Compound & Symmetry & System & Functional & D(E) averaged from about 0.4 eV below to about 0.4 eV above E$_{F}$ [states/eV per atom] & Near-E$_{F}$ spin polarization [%] & Maximum site-projected spin moment [μ_B] \\
\hline
Pt$_{2}$Fe$_{3}$ & P4/mmm & moments aligned ferromagnetically & DFT (LDA) & 0.906 & -29.23 & 2.925 \\